Calculated properties

Calculations on intermetallic Mn2Co2Ni5 in C2/m with MEAM (force field) yield a volume of 11.2 Å3/atom. With HSE06+D3(BJ), we obtain for C28H14O6 in P21/c (at 2 gigapascals) a computed Eg (direct) of 1.054 eV and a harmonic mean of the directional hole effective masses of 2.063 m_0. Calculations on Pt5InAl4 in P4/mmm with GGA-PBEsol yield a minimum optical phonon frequency ω_min at the Γ point (imaginary modes negative) of 19.50 cm^-1. Calculations on scandium tungsten oxide (Sc6WO12) in R-3 with HSE06 hybrid DFT yield a computed bandgap energy of 4.73 eV. Calculations on Hf4Zr4Mo3WIr4 in P-43m (+3% (001) biaxial strain) with r2SCAN meta-GGA yield an electronic density of states near the Fermi level (within about 0.4 eV) of 0.814 states/eV per atom, a ΔE vs. the undeformed cell of 35.21 meV atom⁻¹ and a mean biaxial stress (tension positive) of 10.19 GPa. Calculations on intermetallic Ba8Cu3Ag3Zn2 in P1 with GGA-PBEsol yield a volume of 32.9 Å3/atom. With MS1, we obtain for Sr2Ca2Sb2Te in I4/mmm an average electron effective mass of 0.14 m_0. Calculations on C8H14O6Se2 in P-1 with r²SCAN+D3(BJ)-ATM yield a ΔHf of -0.46 eV atom⁻¹.